Relaxed structures from a DFT study of gaseous Sc(vinyl)3; name: trivinylscandium

They can include metastable forms and fragments. An ion may have rearranged or come apart. Learned potentials proposed many of the starting structures.

The neutral form of Sc(vinyl)3 (6 C, 9 H and 1 Sc atoms, singlet), relaxed in ωB97X-D3(BJ):
16
pbc="F F F"
Sc 0.224 0.143 0.066
C 1.01 -1.631 -1.461
C 1.81 -0.591 -1.174
H 1.246 -2.53 -2.045
H -0.063 -1.667 -1.128
H 2.836 -0.617 -1.558
C -0.52 -0.771 2.237
C 0.434 0.173 2.198
H -0.884 -1.333 3.106
H -1.095 -1.074 1.32
H 0.931 0.434 3.139
C -0.855 2.146 -0.878
C -1.523 0.983 -0.837
H -1.204 3.117 -1.253
H 0.203 2.245 -0.513
H -2.549 0.973 -1.22

The cation of Sc(vinyl)3 (6 C, 9 H and 1 Sc atoms, charge +1, doublet), relaxed in ωB97X-D3(BJ):
16
pbc="F F F"
Sc -0.904 -0.217 -0.208
C 1.023 -1.434 -0.879
C 1.472 -0.524 0.072
H 1.483 -1.478 -1.868
H 0.461 -2.336 -0.581
H 2.237 0.201 -0.228
C -0.194 -1.058 1.871
C 0.889 -0.339 1.373
H -0.616 -0.822 2.851
H -0.434 -2.062 1.481
H 1.244 0.523 1.949
C -0.917 1.921 -1.256
C -2.06 1.401 -0.789
H -0.75 2.894 -1.734
H 0.064 1.366 -1.199
H -2.997 1.964 -0.854

The anion of Sc(vinyl)3 (6 C, 9 H and 1 Sc atoms, charge -1, doublet), relaxed in ωB97X-D3(BJ):
16
pbc="F F F"
Sc -0.718 0.489 0.146
C 1.221 2.817 0.443
C -0.05 2.646 0.02
H 1.82 1.972 0.823
H 1.756 3.784 0.448
H -0.53 3.577 -0.334
C 1.281 -1.951 0.846
C 0.769 -0.793 1.312
H 2.043 -2.551 1.378
H 0.962 -2.378 -0.119
H 1.194 -0.499 2.294
C -1.971 -1.721 -1.138
C -1.634 -0.513 -1.64
H -1.728 -2.001 -0.095
H -2.491 -2.524 -1.692
H -1.925 -0.352 -2.692
